With r2SCAN+rVV10, we obtain for a single Pd adatom on a pseudomorphic Pd overlayer one atomic layer thick on Cu(100) (remark: the added element's arrangement is assumed) a d_TS(ad–Pd), shortest, lowest-barrier hop of 2.55 Å, an elevation above the unadsorbed surface's outermost atom at the activated state of the easiest hop of 2.00 Å, a q_Bader(TS), lowest-barrier hop of 0.00 e and an absolute Hirshfeld spin moment of the adatom at the saddle point of the easiest hop of 0.00 μ_B.

With PBEsol, we obtain for Hf/Pd(111) (single adatom) a minimum adatom–Pd distance in the ground-state adsorption geometry of 2.38 Å, a z_ad − z_top(clean) at the lowest-energy site of 1.70 Å, an atoms-in-molecules (AIM) charge at the lowest-energy site of 1.36 e, an abs(m_s) of the adatom from Hirshfeld partitioning, lowest-energy adsorption site of 0.00 μ_B and an energy in the hcp hollow less that in the fcc hollow of -0.084 eV.